Calculated properties

[optB86b-vdW] bilayer of GaSe-type GaInSe2 (Se-Ga-In-Se from the bottom) on SnSe2 in AbC CaaC stacking, stacking order: bottom → top, anions: uppercase, in-plane lattices: strained to match (remark: not checked against measurements; sensitive to the choice of valence shells): energy relative to AbC AbbA stacking = 93.97 meV per unit cell, interlayer distance between facing atomic planes = 3.805 Å
[r2SCAN+rVV10] a bilayer of GaSe-type GaInS2 (S-In-Ga-S from the bottom) on SnSe2 midway between AbC AbbA and AbC BccB stacking, sites lettered from the bottom, anions in capitals, strained to a common lattice (remark: not checked against measurements): energy relative to AbC AbbA stacking = 15.04 meV per unit cell, interlayer distance between facing atomic planes = 3.248 Å, electrostatic potential offset between vacuum plateaus (top minus bottom) = 327.9 mV
[optB86b-vdW] a bilayer of GaSe-type Ga2SSe (Se-Ga-Ga-S from the bottom) on SnS2 in AbC BccB stacking, sites lettered from the bottom, anions in capitals, strained to a common lattice (remark: not checked against measurements; sensitive to the choice of valence shells): energy relative to AbC AbbA stacking = 2.38 meV per unit cell, interlayer distance between facing atomic planes = 3.115 Å
[optB86b-vdW] bilayer of GaSe-type Ga2SeTe (Te-Ga-Ga-Se from the bottom) on SnSe2 midway between AbC AbbA and AbC BccB stacking, stacking order: bottom → top, anions: uppercase, in-plane lattices: strained to match (remark: not checked against measurements; rough, as the gap is nearly or fully closed; sensitive to the choice of valence shells): energy relative to AbC AbbA stacking = 24.63 meV per unit cell, interlayer distance between facing atomic planes = 3.321 Å
[r2SCAN+rVV10] a parallel bilayer of GaSe-type AlS on HfS2 in AbC CaaC stacking, sites lettered from the bottom, anions in capitals, strained to a common lattice (remark: not checked against measurements): energy relative to AbC AbbA stacking = 64.42 meV per unit cell, interlayer distance between facing atomic planes = 3.693 Å, electrostatic potential offset between vacuum plateaus (top minus bottom) = 105.0 mV